Simulation summary

rev-vdW-DF2 run on alpha-GeSe (#62), freestanding sheet, 2 layers thick finished: average nearest-neighbor distance = 2.555 Å, out-of-plane distance between the outermost atoms = 8.126 Å, average layer spacing d_avg = 5.545 Å
r²SCAN run on NiRuSi₄ (#123) finished: D(E) averaged from about 0.2 eV below to about 0.2 eV above E_F = 0.347 states/eV per atom
r²SCAN run on alpha-Ti (P63/mmc), Hf substituting for Ti, 1 in 36 finished: D(E) averaged from about 0.4 eV below to about 0.4 eV above E_F = 1.152 states/eV per atom
rigid-ion Morse (force field) run on SnZrBa₂O₆ (#225) finished: aggregate compressional wave velocity V_P = 6.625 km s⁻¹, speed of sound (shear waves, polycrystal) = 3.792 km s⁻¹, Debye temperature from elastic constants = 515.6 K
PBEsol run on O3-CoLiO₂, Ge atom occupying a Co lattice site, 1 out of 7 (remark: doubtful) finished: theoretical widest DOS gap near the Fermi level E_F = 0.859 eV
PBEsol run on IrCS₄ (#14), (010) slab, d_slab = 8.5 Å finished: D(E) averaged from about 0.2 eV below to about 0.2 eV above E_F = 0.324 states/eV per atom
PBEsol run on Cd5ZnSe6 (R3), Bi substituting for Cd (site 2 of 3), 1 in 10 finished: substitution energy E_sub = 1.92 eV
PET-MAD-S 1.6+D3(BJ) (machine-learned potential) run on ZrHfO4 (P21/m) finished: mean atomic volume = 11.6 Å³ per atom
PBE run on ordered Ge₀.₄Si₀.₆ (#160), B atom occupying a Si lattice site (site 5 of 6), 5.56% B-doped finished: length of lattice vector a = 3.895 Å, c-axis lattice parameter = 47.83 Å, mean dopant-site bond length (CN = 4) = 2.097 Å, relative variation of the volume per atom = -3.058 %
LDA run on Mo₂SBr₂ (#63), neutral native S interstitial, supercell of 30 atoms finished: theoretical widest DOS gap near the Fermi level E_F = 0.934 eV, theoretical occupied-unoccupied gap = 0.934 eV; vs observed: Mo2SBr2 (Cmcm): band gap 1.64 eV (single crystal, direct, freshly cleaved bulk crystal surface, p-type, scanning tunneling spectroscopy)
PBE+rVV10L run on ordered PdTe₀.₅Se₁.₅ (#4), freestanding sheet, 2 layers thick finished: theoretical minimum direct band gap = 0.838 eV
r²SCAN run on Sr2NCl (R-3m), neutral Sr vacancy, under +1% of biaxial strain in the (0001) plane, 28-atom cell finished: total magnetic moment per cell = 2 μ_B, highest spin moment of any atom = 0.421 μ_B
PBE run on AlCl3, Si substituting for Al in a sheet, 1 in 8 finished: total magnetic moment per cell = 1 μ_B, highest spin moment of any atom = 0.299 μ_B
PBEsol run on Mo2TeSe3, sheet (remark: doubtful) finished: work function = 4.72 eV
PW91 run on monoclinic HfO2 (P21/c), (001) surface, 5.2 Å film finished: E_vac − E_CBM = 2.72 eV; vs observed: HfO2 (phase not stated): electron affinity 2.7 eV
PBE+D3(BJ) run on ordered In₂S₁.₅Te₁.₅ (#8), freestanding sheet, 2 layers thick finished: average nearest-neighbor distance = 2.613 Å, out-of-plane distance between the outermost atoms = 16.71 Å, average layer spacing d_avg = 9.556 Å
PET-MAD-S 1.6 (machine-learned potential) run on Hf₃S₄ (#12) finished: bulk elastic modulus = 101 GPa
r²SCAN run on AlNbTiC (#164) finished: D(E) averaged from about 0.2 eV below to about 0.2 eV above E_F = 0.284 states/eV per atom
PBE0 run on BiSnSbSe₄ (#160), freestanding sheet, number of layers: 1 finished: theoretical minimum direct band gap = 1.700 eV
PBE+D3 run on ordered NaAl₀.₅In₀.₅Si₂O₆ (#5) (remark: doubtful: it includes the strain energy of another functional's geometry) finished: mixing enthalpy with respect to C2/c NaInSi₂O₆ and C2/c NaAlSi₂O₆ = 4.919 meV atom⁻¹
PBEsol run on Ga₅InP₂As₄ (#6), neutral As antisite on the Ga site (site 5 of 5), supercell size: 24 atoms, reference: pure elements (remark: doubtful) finished: formation enthalpy = 2.00 eV
PBEsol run on ordered Na₀.₅Li₀.₅S (#12), (010) slab, d_slab = 6.9 Å finished: IP = 4.52 eV
LDA run on ordered ZnTe₀.₅S₀.₅ (#115) finished: frequency of the highest optical mode at Γ in the computed cell = 284.8 1/cm, mixing enthalpy with respect to F-43m ZnTe and F-43m ZnS = 64.41 meV atom⁻¹
PET-MAD-S 1.6 (machine-learned potential) run on ordered Sn₀.₃Ge₀.₃Si₀.₄ (#8), neutral vacant Ge site (next to 1 Ge and 3 Sn), supercell size: 30 atoms, reference: pure elements finished: formation enthalpy = 1.57 eV